| Crystal | Symmetry | Method | Remark | Bulk over shear modulus | Longitudinal sound speed [km/s] | Transverse sound speed [km/s] | Mean sound speed [km/s] | Debye temperature [K] | Minimum lattice thermal conductivity [W/(m K)] |
|---|---|---|---|---|---|---|---|---|---|
| C10H22MgO2 | C2/c, #15 | r2SCAN+rVV10 | - | 2.14 | 4.25 | 2.28 | 2.55 | 377 | 1.2 |
| CuV2Se2S2 | F-43m, #216 | DFT (r2SCAN) | metallic, and in good metals electrons carry most of the heat | 2.40 | 5.31 | 2.75 | 3.08 | 347 | 0.86 |
| MgIn2O4 | Imma | DFT (r2SCAN) | - | 2.66 | 6.24 | 3.12 | 3.50 | 449 | 1.3 |
| C9H5N3S | P-1, #2 | r2SCAN+rVV10 | - | 2.20 | 3.64 | 1.94 | 2.16 | 292 | 0.86 |
| Ni2MnGa | C2/m | DFT (r2SCAN) | metallic, and in good metals electrons carry most of the heat | 2.33 | 5.60 | 2.93 | 3.28 | 426 | 1.2 |
| SrBiTeO6 | P-31c, #163 | DFT (r2SCAN) | - | 2.30 | 4.64 | 2.43 | 2.72 | 324 | 0.85 |
| Sr2GaTiS5 | Cmc21 | DFT (r2SCAN) | - | 1.71 | 5.01 | 2.87 | 3.19 | 337 | 0.75 |
| SrAu2Bi4 | Cmmm, #65 | r2SCAN+rVV10 | metallic, and in good metals electrons carry most of the heat | 4.14 | 2.51 | 1.07 | 1.21 | 118 | 0.28 |
| Al5S8 | F-43m | DFT (r2SCAN) | metallic, and in good metals electrons carry most of the heat | 2.51 | 6.39 | 3.26 | 3.65 | 410 | 1.0 |
| Sr2Pd3Ge2 | C2/m | DFT (r2SCAN) | metallic, and in good metals electrons carry most of the heat | 2.40 | 3.82 | 1.98 | 2.21 | 235 | 0.55 |
| Mg8Rh2Cu | C2/m, #12 | DFT (r2SCAN) | metallic, and in good metals electrons carry most of the heat | 2.68 | 4.84 | 2.42 | 2.71 | 309 | 0.79 |
| ordered Mg0.9375Zn0.0625 | P-6m2, #187 | DFT (r2SCAN) | metallic, and in good metals electrons carry most of the heat | 1.72 | 5.96 | 3.41 | 3.79 | 403 | 0.91 |